Within DFT-PBEsol, AlTaO4 (P-4m2) (at 1.5 GPa) is found to have a relative volume variation of -0.741 %.

Na4PNF2 (P3m1) (at 9 GPa) was studied in DFT-PBE, where its relative volume variation equals -19.08 %.

Rb2HgF4 (I4/mmm) (at 0.5 GPa) was studied in DFT-r2SCAN, where its relative volume variation equals -1.241 %.

Within DFT-PBE, Sn2GeSi (P3m1) (at 3 GPa) is found to have a relative volume variation of -5.162 %.

Within DFT-r2SCAN, rhombohedral BiFeO3 (at 4 gigapascals) is found to have a relative volume variation of -3.176 %.

ZnSiN2 (P-6m2) (at 8 gigapascals) was studied in rev-vdW-DF2, where its relative volume variation equals -9.107 %.

Within PBE+D3(BJ), TaSbCl (P3m1) (at 6 gigapascals) is found to have a relative volume variation of -8.375 %.

GaInAl2N4 (P4/mmm) (at 4 GPa) was studied in DFT-PBEsol, where its relative volume variation equals -1.725 %.

Within DFT-PBEsol, InAl3P2As2 (R3m) (at 1 gigapascals) is found to have a relative volume variation of -1.304 %.

Within DFT-PBE, ordered Zr0.5Ti0.5N (R-3m) (at 10 gigapascals) is found to have a relative volume variation of -3.576 %.

ScSr2VO6 (P4/mmm) (at 2 gigapascals) was studied in DFT-PBE, where its relative volume variation equals -1.347 %.

Within DFT-r2SCAN, KInHf2O6 (P4/mmm) (at 7.5 GPa) is found to have a relative volume variation of -3.960 %.

HfCo5NiGe6 (Cmm2) (at 10 gigapascals) was studied in DFT-r2SCAN (remark: doubtful: the cells may be in different spin or electronic states, so their differences needn't come from the stated change), where its relative volume variation equals -5.678 %.

LiSbHf2O6 (I-42m) (at 2 gigapascals) was studied in DFT-PBEsol, where its relative volume variation equals -1.184 %.

Within DFT-PBEsol, BaCaHf2O6 (I-42m) (at 3 GPa) is found to have a relative volume variation of -1.811 %.

Within DFT-PBEsol, AlBN2 (R3m) (at 2.5 gigapascals) is found to have a relative volume variation of -0.974 %.

anti-CdCl2-type Cs2O (R-3m) (at 6 gigapascals) was studied in DFT-r2SCAN, where its relative volume variation equals -21.50 %.

ordered In0.5Ga0.5N (P4/mmm) (at 20 gigapascals) was studied in DFT-PBEsol, where its relative volume variation equals -8.167 %.

Within DFT-PBEsol, Ti3V2CN4 (R3m) (at 9 gigapascals) is found to have a relative volume variation of -2.701 %.

Within DFT-PBEsol, GeZr4O10 (I4/mmm) (at 4 gigapascals) is found to have a relative volume variation of -1.580 %.

Ba3P (P63/mcm) (at 4 gigapascals) was studied in DFT-r2SCAN, where its relative volume variation equals -36.37 %.

S (P3221) (at 3 gigapascals) was studied in PBE+D3(BJ), where its relative volume variation equals -16.20 %.

Within DFT-PBE, scheelite-type KTcO4 (at 9 gigapascals) is found to have a relative volume variation of -21.48 %.

Ta2O5 (Pmmn) (at 3 gigapascals) was studied in DFT-PBE, where its relative volume variation equals -1.497 %.

Within DFT-PBEsol, In6AlP3Sb4 (R3m) (at 1.5 gigapascals) is found to have a relative volume variation of -2.670 %.

CoNi2Cu2 (R3m) (at 10 gigapascals) was studied in DFT-PBEsol, where its relative volume variation equals -4.309 %.

Within rVV10, Pb2ZnF6 (I4/mmm) (at 5 gigapascals) is found to have a relative volume variation of -5.743 %.

Within DFT-PBEsol, ordered Cd0.2Zn0.8Te (I-4m2) (at 2 gigapascals) is found to have a relative volume variation of -3.705 %.

NbSnS2 (P63/mmc) (at 3 gigapascals) was studied in DFT-r2SCAN, where its relative volume variation equals -3.395 %.

Pr2CuS4 (I4/mmm) (at 3 GPa) was studied in DFT-PBEsol, where its relative volume variation equals -3.153 %.

Within rVV10, Mn2AsBr (P3m1) (at 3 gigapascals) is found to have a relative volume variation of -10.53 %.

Within DFT-r2SCAN, RuCu2Al6 (I4/mmm) (at 4.5 gigapascals) is found to have a relative volume variation of -3.706 %.